Calculated properties

| compound | space group | lab value | functional | result |
|---|---|---|---|---|
| Ca3MgSnTe5 | R3m | - | r2SCAN | density 4.78 g/cm³; energy above competing phases 35 meV/atom; cohesive energy 3.64 eV/atom |
| FeTaO4 | C2/m | - | r2SCAN+U | density 6.51 g/cm³; energy above competing phases 10 meV/atom |
| Ba4Mn4SbO3(PO4)(P2O7)3 | P1 | - | r2SCAN+U | density 4.34 g/cm³; energy above competing phases 34 meV/atom |
| ordered Sr0.5Ca2.5CdO4 | Cmmm | - | r2SCAN | density 4.76 g/cm³; energy above competing phases 15 meV/atom; cohesive energy 5.01 eV/atom |
| Ti4Cd3ZnB7 | Cmcm | - | r2SCAN | density 6.33 g/cm³; energy above competing phases 40 meV/atom; cohesive energy 5.22 eV/atom; states at Fermi level 0.22 per eV per atom |
| Th2NiN | Cmcm | - | LDA | density 12.03 g/cm³; energy above competing phases 147 meV/atom; states at Fermi level 0.65 per eV per atom |
| Cs2K2MgIn2As4 | C2/m | - | r2SCAN+rVV10 | density 4.13 g/cm³; energy above competing phases 6 meV/atom; cohesive energy 2.74 eV/atom |
| Lu4SeSI4 | R-3m | - | r2SCAN+D4 | density 7.54 g/cm³; energy above competing phases 10 meV/atom; states at Fermi level 0.26 per eV per atom |
| Hf5Sn2C4 | P-3m1 | - | r2SCAN | density 10.90 g/cm³; cohesive energy 7.07 eV/atom; states at Fermi level 0.42 per eV per atom |
| Hg2CdTe3 | Cc | - | r2SCAN+rVV10 | density 7.15 g/cm³; energy above competing phases 4 meV/atom; cohesive energy 2.00 eV/atom |
| Th3As4 | R-3m | - | r2SCAN+rVV10 | density 8.46 g/cm³; energy above competing phases 289 meV/atom; cohesive energy 5.75 eV/atom |
| gallium chloride (GaCl3) | R-3 | GaCl3 (phase not stated): density = 2.47 g/cm³ (solid), cohesive energy = 2.97 eV per atom (heats of formation) | r2SCAN+rVV10 | density 3.21 g/cm³; energy above competing phases -262 meV/atom; cohesive energy 3.11 eV/atom |
| CaGe2O5 | Pbca | CaGe2O5 (phase not stated): density = 4.86 g/cm³ | r2SCAN | density 5.08 g/cm³; energy above competing phases 86 meV/atom; cohesive energy 5.20 eV/atom |
| Zr3Sn2C2 | R-3m | - | r2SCAN | density 7.17 g/cm³; cohesive energy 6.28 eV/atom; states at Fermi level 0.27 per eV per atom |
| Gd6Y6Mg3Al10Si6O48 | R-3 | - | r2SCAN | density 5.16 g/cm³; energy above competing phases 37 meV/atom; cohesive energy 6.66 eV/atom |
| Zr6In2C | Fm-3m | - | r2SCAN | density 7.04 g/cm³; energy above competing phases 72 meV/atom; cohesive energy 5.61 eV/atom; states at Fermi level 0.76 per eV per atom |
| Ba3La2Si3O12 | Ia-3d | - | r2SCAN | density 5.20 g/cm³; energy above competing phases 118 meV/atom; cohesive energy 6.39 eV/atom |
| Ti6Ru8Sb3 | P3m1 | - | r2SCAN | density 9.15 g/cm³; energy above competing phases 13 meV/atom; cohesive energy 5.75 eV/atom; states at Fermi level 0.37 per eV per atom |
| KCo2Sb2 | I4/mmm | - | r2SCAN+rVV10 | density 5.68 g/cm³; energy above competing phases 180 meV/atom; cohesive energy 3.39 eV/atom; states at Fermi level 0.38 per eV per atom |
| Sr4PdCd3 | P4/mmm | - | r2SCAN+rVV10 | density 5.48 g/cm³; energy above competing phases 38 meV/atom; cohesive energy 2.39 eV/atom; states at Fermi level 0.61 per eV per atom |
| La3Cu3Sb4 | I-43d | - | r2SCAN+rVV10 | density 7.63 g/cm³; energy above competing phases -17 meV/atom; cohesive energy 4.59 eV/atom |
| Zr24Au10C12AsP | P21/m | - | r2SCAN | density 9.04 g/cm³; cohesive energy 6.42 eV/atom; states at Fermi level 0.591 per eV per atom |
| NaSrGaTeO6 | I-4 | - | r2SCAN | density 5.83 g/cm³; energy above competing phases 50 meV/atom; cohesive energy 4.47 eV/atom |
| ScPt4Al | Cmcm | - | r2SCAN | density 15.23 g/cm³; energy above competing phases 93 meV/atom; cohesive energy 6.10 eV/atom; states at Fermi level 0.35 per eV per atom |